With r2SCAN molecular dynamics, we obtain for a recoiling As atom in AlAs (F-43m) (bonded to 4 Al, 144-atom cell at 0 K, kicked about 3° off [110], 33° from pointing at a bonded neighbour, on a line that passes 0.2 Å from the As atom 4.0 Å ahead) (remark: not checked against measurements) a stored defect energy after relaxation (32.6 eV PKA) of 5.79 eV and a stored defect energy after relaxation (35.7 eV PKA) of 5.79 eV.